{"compound": "4H-SiC", "system": "P–Cl defect pair (PSi–ClC), 4H phase, q = 0, C and Si lattice sites with 4 C–Si distances of 1.88–1.90 Å and 4 Si–C distances of 1.89–1.90 Å, respectively", "method": "r2SCAN meta-GGA", "remark": "such values missed their lab check; the frozen core may make Si's shifts 10 to 20% too large", "average change in silicon 2p binding energy from its perfect-crystal value for 2 atoms 2.9 Å from the defect center (initial-state approximation) [eV]": 0.95, "ΔEB(Si 2p) w.r.t. perfect bulk (initial-state approx., 1 atom, 3.3 Å from defect center) [eV]": -0.63, "average change in silicon 2p binding energy from its perfect-crystal value for 3 atoms 3.6 Å from the defect center (initial-state approximation) [eV]": 0.10}
{"compound": "3C-SiC (F-43m) with B on 1.56% of the Si sites (7.6×10²⁰ cm⁻³)", "system": "periodic array of neutral dopants, at the undoped r2SCAN lattice, no spin-orbit coupling", "method": "r2SCAN meta-GGA", "remark": "not checked against measurements", "p/NA": 1}
{"compound": "process CH3C(O)OOH + Si(OH)(GeH3)2(SiH3) → CH3COOH + Si(OH)(GeH3)(SiH3)(OGeH3) in the aqueous phase", "system": "solutes in molecular (undissociated) form, 1 M in pure water, implicit solvation only", "method": "ωB97M-V/C-PCM//B3LYP-D4", "remark": "checked against only a few measurements", "ΔrG(25 °C) [kJ mol⁻¹]": -443.6}
{"compound": "t-HfO2 (space group P42/nmc) with 3.12% Mg on cation sites, 1.56% compensating V_O and 1.56% uncompensated V_O, each per O site", "system": "unstressed, disorder represented by a single Hf31MgO62 quasirandom cell", "method": "r2SCAN+rVV10", "remark": "the tetragonal cell is distorted, and is tetragonal only on average", "effective coordination number of Mg": 5.0, "average first-shell bond length of Mg [Å]": 2.072, "effective coordination number of Hf": 6.5, "average first-shell bond length of Hf [Å]": 2.132, "effective coordination number of O": 3.3, "average first-shell bond length of O [Å]": 2.131}
{"compound": "otherwise H-passivated Si(001)-(2 × 1) surface", "system": "reaction C3H7* → H* + C3H6(g) (β-hydride elimination; the group's β H atom goes to the Si atom that bore the alkyl) at the two atoms of one dimer (Si-C3H7 and Si-H), in-plane supercell area of 2.36 nm²", "method": "r2SCAN+rVV10", "saddle-point distance R(H···Si) of the bond formed in the reaction [Å]": 1.59, "TS bond length of the scissile C-H bond [Å]": 1.99, "transition-state Si-C bond length, shorter of the two bonds broken [Å]": 2.14, "transition-state Si-C bond length, longer of the two bonds broken [Å]": 2.45, "lower limit of the transition-state imaginary vibrational frequency [1/cm]": 427}
{"compound": "Pd on Ti's site in amorphous TiB2", "system": "mean over sites", "method": "RPBE on r2SCAN geometries", "remark": "not checked against measurements; a learned potential made the glass; some hops end in hardly any well; some hops differ from the host atom's; sites were chosen for an easy hop of the host's atom", "relative activation energy for vacancy hopping vs Ti (barrier difference less binding) [eV]": -0.99}
{"compound": "the reactant complex of the gas-phase oxidative addition WCp2 + N2H4 → W(NH2)2Cp2", "system": "triplet", "method": "ωB97X-D3(BJ)", "entropy minus the summed entropies of the isolated reactants, all at 1 bar and 298 K [J/(mol K)]": -120.9, "Hirshfeld charge of the first reactant fragment [e]": 0.05, "net spin population (α − β) on the first reactant moiety": 1.96}
{"compound": "Mo2C", "space_group": "Pbcn", "system": "Be incorporated on the C sublattice (BeC)", "method": "RPBE on r2SCAN geometries", "remark": "not checked against measurements", "dissolution energy of Be with bulk Be and diamond as reference states [eV]": 1.92}
{"compound": "amorphous 1:4:1 indium-gallium-zinc oxide", "system": "O atom (neighbours Zn at 1.91 Å (which has 4 O), In at 2.11 Å (5 O), In at 2.19 Å (6 O)), defect-free, melt-quenched sample 4, broadened by 1 eV, energy scale aligned to the experimental peak of ZnO", "method": "r2SCAN with a full core hole", "remark": "such values missed their lab check; a learned potential made the glass", "O K-edge absorption onset at a cross section of 0.25 Mb [eV]": 531.38, "O K-edge XAS centroid (528–548 eV) [eV]": 538.14, "O K-edge XAS peak position (1st of 4 peaks) [eV]": 533.2, "O K-edge photoabsorption peak location (no. 2 of 4) [eV]": 536.7, "oxygen K-edge NEXAFS peak position (3rd peak out of 4) [eV]": 539.8, "position of the 4th of 4 absorption peaks at the O K edge [eV]": 544.0}
{"compound": "wurtzite zinc oxide", "space_group": "P63mc, No. 186", "system": "Tc dopant on a Zn site, total spin moment of 2 μB in the +3 charge state and 1 μB in the +2 charge state", "method": "HISS + one-dimensional multiphonon theory with HSE06 coupling", "remark": "the spin is unsure; the repulsion is overstated; such values missed their lab check badly, and real capture can be far faster", "hole capture cross-section σp at 300 K via direct multiphonon emission, defect charge q = +2 before capture [cm²]": 8.2e-24}
{"compound": "elementary step Si2H6* → SiH3SiH2* + H* on CoSi2(111) (Si termination) with PF3 pre-adsorbed at 1.8 per nm²", "system": "in-plane cell area 1.12 nm²", "method": "optB88-vdW//rev-vdW-DF2", "remark": "the same calculation in rev-vdW-DF2 missed its lab check on clean surfaces' barriers; the barrier may be far too high, as the top wasn't joined to the reactant; any barrier to entering the layer is left out; no saddle, as the path falls straight to the products", "highest energy on the proposed pathway, relative to the vapour-phase reactant [eV]": -0.06}
{"compound": "bare m-WO3(001) surface", "system": "etch step CF4(g) → CF3 (on 1 O) + F (on 1 W) (CF4 breaking its C-F bond), surface area of 1.08 nm² per cell", "method": "r2SCAN+rVV10", "TS Bader partial charge on the reacting W atom [e]": 3.22, "TS Bader partial charge on the reacting O atom [e]": -0.91, "TS Bader partial charge on the reacting C atom [e]": 2.67, "TS Bader partial charge on the reacting F atom [e]": -0.71}
{"compound": "N2H4* → NH2NH* + H* on Ru(0001) at a MeCp precoverage of 1.9 nm⁻²", "system": "in-plane cell area 1.59 nm²", "method": "r2SCAN+rVV10//rev-vdW-DF2", "remark": "the same calculation in rev-vdW-DF2 missed its lab check on clean surfaces' barriers", "activation energy (Ea) relative to the adsorbed reactant state [eV]": 0.67, "reverse barrier height, Eb,rev, from products at infinite separation on the surface [eV]": 1.79}
{"compound": "zinc-blende GaP", "space_group": "F-43m", "system": "vacancy–Cd defect pair (VP–CdGa), charge +1, spin 1/2, about Cs symmetry, nucleus: Ga with 4 P at 2.36 to 2.39 Å, 3.68 Å from the atom with the most spin, mean of 2 alike, the higher in isotropic coupling's size of 2 such", "method": "HSE06 hybrid DFT", "remark": "this charge is never the stable one; the isotropic part lacks core polarization", "A_iso(⁶⁹Ga) [MHz]": 27.1, "dipolar hyperfine coupling T(⁶⁹Ga) (A∥ = A_iso + 2T) [MHz]": 1.88}
{"compound": "SiH3CH3* → CH3* + SiH3* step on Si-terminated Mo3Si(110) already holding 3.7 N(CH3)2* per nm²", "system": "in-plane cell area 1.35 nm²", "method": "optB88-vdW//rev-vdW-DF2", "remark": "not checked against measurements; the layer rearranges into a higher form than its reference, and a lower one may exist; the search may have missed a lower arrangement of the layer", "reaction energy with each species adsorbed separately [eV]": 0.79}
{"compound": "low-density a-InGaZnO4 (ρ = 5.24 g/cm³)", "system": "In atom (bonded to 5 O; 3.77 Å from the defect) at an O vacancy holding two H (charge 0; as two H on metals; the missing O was bonded to 1 In, 1 Ga and 1 Zn; nearest metals Ga at 1.7 Å, Zn at 2.0 Å, In at 2.6 Å, Zn at 3.0 Å and In at 3.6 Å)", "method": "r2SCAN meta-GGA", "remark": "such values missed their lab check, which had only other elements; a learned potential made the glass; includes a lasting rearrangement of the glass", "indium-115 quadrupolar coupling C_Q [MHz]": -354, "asymmetry parameter of the nuclear quadrupole interaction": 0.28}